Calculated properties

formula & functional & remark & thermodynamic threshold (T = 0 K) [eV] \\
\hline
gas-phase dissociative ionization e⁻ + RuCpEt(CO)2 → RuCpEt(CO) + CO⁺ + 2 e⁻ & B2GP-PLYP-D3(BJ)//ωB97X-D3(BJ) & not checked against measurements & 15.70 \\
reaction SiF₃(OSiH₃)(g) + e⁻ → SiF₃⁻(g) + SiH₃O(g) & B2GP-PLYP-D3(BJ)//ωB97X-D3(BJ) & not checked against measurements & 3.91 \\
gas-phase dissociative electron attachment e⁻ + SnMe3I → SnMe2I⁻ + CH3 & B2GP-PLYP-D3(BJ)//ωB97X-D3(BJ) & not checked against measurements & 0.38 \\
gas-phase dissociative ionization e⁻ + HfCpCl2 → HfCl2 + Cp⁺ + 2 e⁻ & r²SCAN-D4//ωB97X-D3(BJ) & not checked against measurements & 12.89 \\